{"formula": "amorphous Si67B33 oxynitride with 58% N", "xc": "r2SCAN meta-GGA", "remark": "a learned potential made the glass", "static dielectric constant": 6.20}
{"formula": "amorphous La40Hf38Ta22 oxide", "xc": "r2SCAN with HSE06's shift", "remark": "a learned potential made the glass", "theoretical Tauc gap [eV]": 5.22, "refractive index at 633 nm": 2.086}
{"formula": "a-Si–Zr–Ti–O (18.3 at.% Si, 8.3 at.% Zr, 6.7 at.% Ti and 66.7 at.% O)", "xc": "r2SCAN+rVV10", "remark": "a learned potential made the glass", "density [g/cm³]": 3.289, "Young's modulus [GPa]": 88.2, "mean coordination of the cations": 4.71, "mean bond length [Å]": 1.831, "formation energy [eV/atom]": -3.17}
{"formula": "a-B–Si–O–N (19.7 at.% B, 19.7 at.% Si, 43.6 at.% O and 17 at.% N)", "xc": "r2SCAN with HSE06's shift", "remark": "a learned potential made the glass", "theoretical Tauc gap [eV]": 5.37, "refractive index at 633 nm": 1.585}
{"formula": "a-Ge–Pb–O (20 at.% Ge, 20 at.% Pb and 60 at.% O)", "xc": "r2SCAN with HSE06's shift", "remark": "a learned potential made the glass", "theoretical Tauc gap [eV]": 3.73}
{"formula": "a-GaGeAsS (atomic ratio Ga:Ge:As:S = 11:11.5:24:53.5)", "xc": "r2SCAN+D3", "remark": "a learned potential made the glass", "formation energy [eV/atom]": -0.276}
{"formula": "a-La–Sc–O–N (20.6 at.% La, 20.6 at.% Sc, 52.9 at.% O and 5.9 at.% N)", "xc": "r2SCAN with HSE06's shift", "remark": "a learned potential made the glass", "theoretical Tauc gap [eV]": 3.63, "refractive index at 633 nm": 2.183}
{"formula": "a-Si–La–Al–O (15.5 at.% Si, 13.3 at.% La, 8.1 at.% Al and 63.1 at.% O)", "xc": "r2SCAN meta-GGA", "remark": "a learned potential made the glass", "theoretical gap with tail states [eV]": 4.37}
{"formula": "a-Si–La–B–Zr–O (20.9 at.% Si, 7.4 at.% La, 5.3 at.% B, 1.8 at.% Zr and 64.5 at.% O)", "xc": "r2SCAN meta-GGA", "remark": "a learned potential made the glass", "static dielectric constant": 7.71}
{"formula": "a-SnSe (atomic ratio Sn:Se = 15:85)", "xc": "r2SCAN+rVV10", "remark": "a learned potential made the glass", "density [g/cm³]": 4.492, "Young's modulus [GPa]": 13.2, "mean coordination": 2.32, "mean bond length [Å]": 2.472, "formation energy [eV/atom]": -0.0771}
{"formula": "a-AgGeS (atomic ratio Ag:Ge:S = 24:19:57)", "xc": "r2SCAN+rVV10", "remark": "a learned potential made the glass", "density [g/cm³]": 4.348, "Young's modulus [GPa]": 32.5, "mean coordination": 3.61, "mean bond length [Å]": 2.456, "formation energy [eV/atom]": -0.179}
{"formula": "amorphous Ta76Nb24 oxide", "xc": "r2SCAN meta-GGA", "remark": "a learned potential made the glass", "static dielectric constant": 21.2}
{"formula": "a-GeSe (atomic ratio Ge:Se = 8:92)", "xc": "r2SCAN meta-GGA", "remark": "a learned potential made the glass", "static dielectric constant": 7.87}
{"formula": "a-GeS3", "xc": "r2SCAN+D3", "remark": "a learned potential made the glass", "formation energy [eV/atom]": -0.189}
{"formula": "a-GeTeSe (atomic ratio Ge:Te:Se = 16:34:50)", "xc": "r2SCAN meta-GGA", "remark": "a learned potential made the glass", "static dielectric constant": 14.9}
{"formula": "a-GeSbTeS (atomic ratio Ge:Sb:Te:S = 14:5:31:50)", "xc": "r2SCAN with HSE06's shift", "remark": "a learned potential made the glass", "refractive index at 1550 nm": 2.939}
{"formula": "amorphous W50B38Nb12", "xc": "r2SCAN meta-GGA", "remark": "a learned potential made the glass", "density [g/cm³]": 14.10, "mean coordination": 11.4, "mean bond length [Å]": 2.614, "formation energy [eV/atom]": -0.0351}
{"formula": "a-Si–Y–Al–O (18.2 at.% Si, 11.6 at.% Y, 6.5 at.% Al and 63.6 at.% O)", "xc": "r2SCAN meta-GGA", "remark": "a learned potential made the glass", "static dielectric constant": 8.83}
{"formula": "a-Si–Mg–Al–Ti–O–N (14.9 at.% Si, 14.5 at.% Mg, 10.7 at.% Al, 2.6 at.% Ti, 41.3 at.% O and 16.1 at.% N)", "xc": "a learned potential", "density [g/cm³]": 2.869, "number density [atoms/nm³]": 83.59, "mean coordination of the cations": 4.369}
{"formula": "a-La–Hf–Pb–O (19.2 at.% La, 13.5 at.% Hf, 5.8 at.% Pb and 61.5 at.% O)", "xc": "r2SCAN with HSE06's shift", "remark": "a learned potential made the glass", "theoretical Tauc gap [eV]": 3.71, "refractive index at 633 nm": 2.115}
{"formula": "a-GaSiTe (atomic ratio Ga:Si:Te = 12:15:73)", "xc": "HSE06 hybrid DFT", "remark": "a learned potential made the glass", "theoretical gap without tail states [eV]": 1.35}
{"formula": "amorphous La61Ti39 oxide", "xc": "r2SCAN with HSE06's shift", "remark": "a learned potential made the glass", "theoretical Tauc gap [eV]": 4.57, "refractive index at 633 nm": 2.142}
{"formula": "amorphous Hf95Al5 oxide", "xc": "r2SCAN meta-GGA", "remark": "a learned potential made the glass", "static dielectric constant": 17.6}
{"formula": "a-Y–Si–Al–O (14.3 at.% Y, 12 at.% Si, 11.3 at.% Al and 62.4 at.% O)", "xc": "r2SCAN meta-GGA", "remark": "a learned potential made the glass", "static dielectric constant": 10.7}
{"formula": "a-BN (atomic ratio B:N = 59:41, density 2.335 g/cm³)", "xc": "r2SCAN+rVV10", "remark": "a learned potential made the glass", "Young's modulus [GPa]": 247, "mean coordination": 3.42, "mean bond length [Å]": 1.535, "formation energy [eV/atom]": -0.687, "pressure [GPa]": 1.1}
{"formula": "CoZrFe metallic glass (atomic ratio Co:Zr:Fe = 71:17:12)", "xc": "r2SCAN meta-GGA", "remark": "a learned potential made the glass", "density [g/cm³]": 8.243, "mean coordination": 12.5, "mean bond length [Å]": 2.634, "formation energy [eV/atom]": -0.0214}
{"formula": "FeCoHf metallic glass (atomic ratio Fe:Co:Hf = 65:18:17)", "xc": "r2SCAN meta-GGA", "remark": "a learned potential made the glass", "density [g/cm³]": 9.617, "mean coordination": 12.6, "mean bond length [Å]": 2.672, "formation energy [eV/atom]": 0.0180}
{"formula": "a-Si–Al–Mg–O (29.6 at.% Si, 3.1 at.% Al, 1.7 at.% Mg and 65.6 at.% O)", "xc": "r2SCAN meta-GGA", "remark": "a learned potential made the glass", "formation energy [eV/atom]": -2.906}
{"formula": "amorphous B46N46H8 at 2.975 g/cm³", "xc": "r2SCAN+rVV10", "remark": "a learned potential made the glass", "Young's modulus [GPa]": 469, "mean coordination": 3.61, "mean bond length [Å]": 1.533, "formation energy [eV/atom]": -0.847, "pressure [GPa]": 12}
{"formula": "a-Si–Al–O–N (29.6 at.% Si, 11 at.% Al, 26.7 at.% O and 32.7 at.% N)", "xc": "r2SCAN with HSE06's shift", "remark": "a learned potential made the glass", "theoretical Tauc gap [eV]": 4.94, "refractive index at 633 nm": 1.846}
{"formula": "a-Zn–W–Ge–O (26.5 at.% Zn, 7.9 at.% W, 5.1 at.% Ge and 60.5 at.% O)", "xc": "r2SCAN+rVV10", "remark": "a learned potential made the glass", "density [g/cm³]": 5.782, "Young's modulus [GPa]": 69.3, "mean coordination of the cations": 4.47, "mean bond length [Å]": 1.928, "formation energy [eV/atom]": -1.82}
{"formula": "a-Si–B–O–N (28.6 at.% Si, 11.7 at.% B, 29.9 at.% O and 29.9 at.% N)", "xc": "r2SCAN meta-GGA", "remark": "a learned potential made the glass", "static dielectric constant": 5.80}